Computed values

rev-vdW-DF2 gives MoCp(CO)2(NO) adsorbed on Mo(321) (remark: this method missed its lab check on binding energies) an adsorption free energy in the harmonic approximation at 200 °C and 10 Pa of -4.73 eV, an adsorption free energy in the harmonic approximation at 300 °C and 10 Pa of -4.38 eV and an adsorption free energy in the harmonic approximation at 400 °C and 10 Pa of -4.04 eV.